formula	symmetry	case	theory	remark	result
isolated slab of 6 cation layers cleaved from bulk brookite TiO<sub>2</sub> parallel to (001)	-	hkl for a 9.2 × 5.4 × 5.1 Å cell, ε<sub>biax</sub> = +2%, bare	PBEsol on r²SCAN+rVV10 geometries	not checked against measurements	γ<sub>surf</sub> (mean of both faces, relative to the equally strained crystal) 0.94 J/m²; magnitude of the vacuum potential step across the slab 0.00 eV
PtAl2	Fm-3m	(331) surface, outer planes as cut: Pt/Al/Al/Pt at depths of 0.0/0.3/1.0/1.4 Å	r²SCAN+rVV10//rev-vdW-DF2	not checked against measurements	γ<sub>surf</sub> (at mid-range chemical potentials) 2.07 J/m²
a free-standing (101) film of 5 cation layers cut from tetragonal (P42/nmc) HfO2	-	indexed on a 3.6 × 3.6 × 5.2 Å cell, with 1 H2O taken up on each face per 45 Å² cell	r²SCAN+rVV10	this method missed its lab check	γ<sub>surf</sub> (mean of both faces, relative to the crystal and free H2O at 0 K) 0.88 J/m²; mean H<sub>2</sub>O uptake energy per molecule, relative to the adsorbate-free film (negative if downhill) -1.881 eV
isolated slab with 3 metal-atom layers built from bulk P42/nmc ZrO<sub>2</sub> in the (001) orientation	-	Miller indices referred to a 3.6 × 3.6 × 5.2 Å cell, clean surface	PBEsol on r²SCAN+rVV10 geometries	not checked against measurements	γ<sub>surf</sub> (mean of both faces) 1.31 J/m²; excess energy over the monoclinic bulk crystal (space group P21/c) 783.0 meV per cation; E<sub>rel</sub> of the parent crystal (reference: bulk monoclinic P21/c) 78.7 meV per cation; magnitude of the vacuum potential step across the slab 0.01 eV